According to PBE+D3(BJ), As substituting for Ge in Si3C2Ge (space group P3m1) (1 in 4) has a density of electronic states g(E) within roughly 0.4 eV on either side of the Fermi level of 0.201 states/eV per atom.

According to DFT-PBE, a Pb-on-Cd substitution (next to 8 Cd and 2 Sb) in tetragonal SnCd<sub>6</sub>Sb (space group #123) (16.7% Pb) has a density of electronic states g(E) within roughly 0.4 eV on either side of the Fermi level of 0.430 states/eV per atom.

At the DFT-r2SCAN level, Ni substituting for Si (next to 4 Si, 3 Ta and 1 Ti) in TiTaSi4 (space group P-1) (1 in 24) shows a density of electronic states g(E) within roughly 0.4 eV on either side of the Fermi level of 0.303 states/eV per atom.

At the DFT-PBE level, Ti6CN5 (space group Cmmm) shows a density of electronic states g(E) within roughly 0.4 eV on either side of the Fermi level of 0.385 states/eV per atom, a Voigt–Reuss–Hill shear modulus of 195.9 GPa and a Hill Young's modulus E<sub>H</sub> of 474.6 GPa.